Computed values

ωB97M-V without VV10//ωB97X-D3(BJ) run on gaseous SiCl(NMe2), name: chloro(dimethylamido)silicon (remark: not checked against measurements) finished: mean static electronic polarisability = 11.8 Å³
r2SCAN+rVV10 run on wurtzite Al0.67Sc0.33N with La on 8.33% of the cation sites, (0001) film at -2% biaxial strain, one quasi-random Al28Sc16La4N48 cell finished: average Born effective charge of N perpendicular to the c axis = -2.90 e, average Born effective charge of N along the c axis = -3.01 e